First-principles data

With r²SCAN+rVV10, we obtain for a shorted capacitor of wurtzite AlN (0001) between Al(111) electrodes (8 cation planes thick, fcc Al strained to fit the film, abrupt single-domain model, polarized from bottom to top, with one N vacancy in the layer of cation plane 6 from the bottom, one per 58 Å², neutral cell, planes counted from the interface that the polarization points away from) (remark: not checked against measurements; an electrode reconstructed) a band shift due to the defect at cation plane 7, relative to EF of -0.65 eV and a band shift due to the defect at cation plane 8, relative to EF of -0.15 eV.
Calculations on a zero-bias junction of w-Al0.67Sc0.33N(0001) with Ti-terminated TiN(111) on both sides (8 cation planes thick, ordered alloy with zigzag chains of the rarer cation, rock-salt TiN strained to fit the film, abrupt single-domain model, polarized from bottom to top, with one added H atom in the bottom electrode, one per 55 Å², neutral cell, planes counted from the interface that the polarization points away from) with r²SCAN+rVV10 (remark: not checked against measurements; the electrode is strained by up to 5.6%) yield a band shift due to the defect at cation plane 7, relative to EF of 0.01 eV and a band shift due to the defect at cation plane 8, relative to EF of 0.01 eV.